Calculated properties

* ordinary silicon-silicon bond near the boundary between nitridated SiO2 and the Si(001) surface, 1.2 Å into the Si from interface 1, total charge 0, reaction: Si-Si + H2S → Si-SH + H-Si: RPBE (remark: one path at one site in one model; not checked against measurements) initial-state energy, EIS, with the lone neutral site and H2S in the gas phase as the energy zero 0.49 eV, transition-state energy relative to the isolated neutral site and gas-phase H2S 2.74 eV, energy of the final state with respect to the neutral site plus free H2S 1.78 eV